First-principles data

monoclinic AgK2F4 [P2_1/c] was studied in r2SCAN+rVV10, where its E_f equals -2.33 eV per atom. monoclinic IrFeCa2O6 [C2/m] was studied in r²SCAN, where its E_f equals -2.07 eV per atom. Within r²SCAN, cubic Eu3SbN [Pm-3m] is found to have a largest local moment of 6.66 μB, a μ_0M_s of 1.94 T, a Fermi-level spin polarization magnitude of 95 % and a magnetic energy difference ΔE = E_other − EFM (lowest-energy other order) of 47 meV per magnetic atom. Within GGA-PBE, tetragonal Al2Os5Ta5Li4 [I-42m] is found to have a mean atomic volume of 15.1 Å^3/atom. Within HSEsol, trigonal Mg3Li2Te4 [P-3m1] is found to have a mean atomic volume of 24.2 Å^3/atom. Within r²SCAN, tetragonal Sn2Ca3 [P4/mbm] is found to have a density of 3.77 g/cm^3, an energy relative to competing phases of 59 meV per atom, a cohesive energy Ec of 3.25 eV per atom and a density of states at the Fermi energy of 0.44 per eV per atom. Within GGA-PBE, rhombohedral Ni12Si7 [R-3m] is found to have a mean atomic volume of 12.4 Å^3/atom. cubic CdDy3C [Pm-3m] was studied in r2SCAN+rVV10 (remark: 4f moments left out), where its total magnetic moment per atom equals 0.20 Bohr magnetons per atom. Within r²SCAN, Ni2TeO6 [P-31m] is found to have an E_f of -0.96 eV per atom. Within GGA-PBE, orthorhombic InPtCa [Pnma] is found to have a density of 8.44 g/cm^3, a cohesive energy Ec of 4.08 eV per atom and a density of states at the Fermi energy of 0.46 per eV per atom. Ba(IO3)2 [C2/c] was studied in GGA-PBE, where its theoretical smallest direct band-gap energy Eg,dir equals 3.57 eV. Na2ZrCl6 [Pnnm] was studied in GGA-PBE, where its E_f equals -1.89 eV per atom. Experiment gives Na2ZrCl6 (P-3m1) a formation enthalpy of -1835 kJ/mol, or -2.113 eV/atom (298 K). Within r2SCAN+rVV10, rhombohedral CaBaSe2 [R-3m] is found to have an E_f of -2.33 eV per atom. monoclinic Nb2Tb4O11 [Cm] was studied in GGA-PBE, where its E_f equals -3.23 eV per atom. orthorhombic PdZrSi [Pnma] was studied in r²SCAN, where its density equals 7.61 g/cm^3, its cohesive energy Ec equals 5.86 eV per atom and its density of states at the Fermi energy equals 0.07 per eV per atom. half-Heusler RhThSb was studied in r²SCAN, where its reaction energy for Sb(s) loss equals 1.53 eV per Sb atom and its weight loss as antimony in the first decomposition step equals 26.7 %.